First-principles data

HISS run on substitutional nitrogen impurity (N_O) in low-density (5.53 g cm⁻³) amorphous InGaZnO4, original O-site coordination: 1 Ga + 3 In at 1.87, 2.11, 2.24 and 2.42 Å, respectively (remark: a learned potential made the glass; not checked against measurements, and a related check on crystals missed; a single hole may be bound too weakly; one site in one model; includes a lasting rearrangement of the glass) finished: (+/0) donor level below the conduction band = 0.80 eV, (+/0) donor level above the valence band = 2.50 eV